| Formula | Space group | Case | Functional | Computed smallest direct gap [eV] | experiment |
|---|---|---|---|---|---|
| Al2PAs | Pmn2_1, #31 | - | mBJ | 2.302 | - |
| Pb3STeSe | C2/m, #12 | - | r2SCANh | 1.092 | - |
| alpha-CF4 | C2/c, #15 | under 1 GPa | HSE06+D3 | 12.14 | - |
| CuAlSTe | I2_12_12_1, #24 | - | r2SCAN0 | 2.628 | - |
| C2H6N4O2 | P2_1/c, #14 | - | RS-DDH | 6.116 | - |
| tetragonal CaTiO3 | I4/mcm, #140 | +0.75% [110] uniaxial strain | CAM-B3LYP | 6.868 | unstrained CaTiO3 (orthorhombic perovskite, Pnma): smallest direct gap = 3.5 eV (Gamma-Gamma, approximate) |
| W2Mo2SSe7 | P3m1 | +1.5% biaxial strain in the (0001) plane | HSE06@PBE | 1.027 | - |
| CdSn3O4 | I4mm, #107 | under 2 GPa | r2SCAN+rVV10 | 1.311 | - |